First-principles data

trigonal InGeGaTe3 (No. 156) was studied in DFT-HSE06, where its density of states within about 0.4 eV of the Fermi energy equals 0.328 states/eV per atom.

Within HSEsol, marcasite-type osmium ditelluride(010) (film thickness 6.4 Å) (remark: doubtful: it includes the strain energy of another functional's geometry) is found to have a surface energy per unit area of 1.35 J/m^2.